First-principles data

A neutral O-site vacancy (V(O)) (site 1 of 3) in GaBiO3 (space group Pmc2_1) (30-atom supercell, referenced to the pure elements) was studied in DFT-LDA (remark: doubtful: it includes the strain energy of another functional's geometry), where its E_form equals 4.89 eV.
Within DFT-LDA, the Al3NiPt2Hf3(10-10) surface (space group P-62m) (d_slab = 12.2 Å) (remark: doubtful) is found to have a D(E) averaged from about 0.2 eV below to about 0.2 eV above E_F of 0.579 states/eV per atom.
A neutral Rh antisite on the Ru site (Rh(Ru)) in CoRhRu (space group P3m1) (supercell size: 27 atoms) was studied in hybrid DFT (HSE06) (remark: doubtful), where its total spin magnetic moment of the cell equals 26.47 Bohr magnetons.
Within rev-vdW-DF2, a neutral S-site vacancy (V(S)) (next to 3 Hf) in PtHfS4 (space group P-3m1) (24-atom supercell, referenced to the pure elements) is found to have an E_form of 4.22 eV.
A neutral C vacancy in Ti2CGe (space group R-3m) (28-atom cell, from the pure elements) was studied in DFT (PBEsol), where its E_form equals 2.95 eV.
Within hybrid DFT (HSE06), Sn at the In position (Sn(In)) in In2Mg6N (space group P4/mmm) (substitution level 1/8) (remark: doubtful: it includes the strain energy of another functional's geometry) is found to have a substitution energy of -0.27 eV.
A sheet of Ni5GaSe2 (space group I4/mmm) (1 layer) was studied in rVV10, where its cleavage energy E_cl equals 0.54 J/m2.
Zn4Ag8La (space group I4/mmm) was studied in DFT-LDA (remark: doubtful: it includes the strain energy of another functional's geometry), where its formation energy equals -0.14 eV atom⁻¹.
Experimentally, PbS (Fm-3m) has an ionisation energy of 5 eV (photoemission threshold). Within DFT (r2SCAN), the rock salt PbS(110) surface (d_slab = 10.4 Å) is found to have an ionization potential (IP) of 4.44 eV.
Within r²SCAN+SOC, Ni4HfSi2 (space group P4_2/mnm) is found to have a D(E) averaged from about 0.4 eV below to about 0.4 eV above E_F of 0.716 states/eV per atom.
the AlGaBAs3(010) surface (space group Cm) (d_slab = 3.8 Å) was studied in r²SCAN+rVV10, where its ionization potential (IP) equals 5.57 eV.
Within BEEF-vdW, Sc5Y3N8 (space group C2/m) is found to have a computed electronic gap between occupied and empty levels of 0.131 eV.
Within DFT (PBEsol), the AlInPd4La2(10-10) surface (space group P-3m1) (d_slab = 11.7 Å) is found to have a surface energy of 1.45 J/m2.
Within WC, the AlGa2Ca4(0001) surface (space group R-3m) (d_slab = 16.7 Å) (remark: doubtful: it includes the strain energy of another functional's geometry) is found to have a surface energy of 0.58 J/m2.
Within DFT (PBEsol), BiSr4Cs2SbO10 (space group C2/m) is found to have a longitudinal sound velocity v_l (polycrystalline) of 5.050 km s⁻¹, a polycrystalline transverse sound velocity of 2.820 km s⁻¹ and a Debye temperature derived from elastic moduli of 364.1 K.
A neutral N interstitial in Zr10In3Bi3 (space group P-62m) (32-atom cell) was studied in optPBE-vdW, where its D(E) averaged from about 0.4 eV below to about 0.4 eV above E_F equals 0.718 states/eV per atom.